Calculated properties

We ran r²SCAN on an O₂ molecule at an interstitial site in amorphous InGaZnO with an In:Ga:Zn ratio of 5:1:3 (charge -1, as a superoxide ion, with O bonded to In at 2.46 Å, and O bonded to Zn at 2.09 Å, Zn at 2.16 Å) (remark: a learned potential made the glass) and found that its O–O bond distance is 1.333 Å, its highest harmonic vibrational frequency of the defect atoms (host fixed) is 1131 cm⁻¹ and its mean atoms-in-molecules (AIM) charge of that oxygen is -0.42 e.
We ran r²SCAN on amorphous Ga-Zn-O (Ga:Zn = 5:1) containing one interstitial O₂ molecule (charge -2, as a peroxide ion, with O bonded to Ga at 2.00 Å, Zn at 2.30 Å, and O bonded to Ga at 2.01 Å, Ga at 2.07 Å) (remark: a learned potential made the glass) and found that its O–O bond distance is 1.480 Å, its highest harmonic vibrational frequency of the defect atoms (host fixed) is 871 cm⁻¹ and its mean atoms-in-molecules (AIM) charge of that oxygen is -0.72 e.
We ran r²SCAN on amorphous In-Ga-O (In:Ga = 2:1) containing one interstitial O₂ molecule (charge -2, as a peroxide ion, with O bonded to Ga at 1.92 Å, Ga at 2.24 Å, In at 2.30 Å, and O bonded to In at 2.20 Å, In at 2.29 Å, In at 2.38 Å) (remark: a learned potential made the glass) and found that its O–O bond distance is 1.482 Å, its highest harmonic vibrational frequency of the defect atoms (host fixed) is 846 cm⁻¹ and its mean atoms-in-molecules (AIM) charge of that oxygen is -0.72 e.
When an O₂ molecule at an interstitial site in amorphous InGaZnO with an In:Ga:Zn ratio of 2:1:3 (charge -1, as a superoxide ion, with O bonded to Zn at 2.14 Å, Zn at 2.15 Å, and O bonded to Zn at 2.05 Å, Zn at 2.12 Å) is calculated with r²SCAN (remark: a learned potential made the glass), the O–O bond distance is 1.325 Å, the highest harmonic vibrational frequency of the defect atoms (host fixed) is 1164 cm⁻¹ and the mean atoms-in-molecules (AIM) charge of that oxygen is -0.41 e.